Computed values

Calculations on Al3 As1 Cu2 Se4 (I-4m2, tetragonal) with DFT-PBEsol yield a magnetic moment of 0.00 μB per atom.
With an optimally tuned hybrid (PBE-based, with a spin-orbit correction), we obtain for Cu1 Rb2 S4 Ta1 (C2, monoclinic) a calculated difference between the minimum direct gap and the fundamental gap with the optimally tuned hybrid functional of 0.22 eV.
With G0W0@r2SCAN, we obtain for O3 Sb1 Ta1 (C2/m, monoclinic) (start: r²SCAN) a lowest direct E_g^QP (G0W0 from r2SCAN) of 1.93 eV and an E_g,dir − E_g (G0W0 on r2SCAN) of 0.10 eV.
With DFT-r2SCAN, we obtain for Fe1 Li1 Si1 V1 (F-43m, cubic) an atomic volume of 10.9 Å³/atom.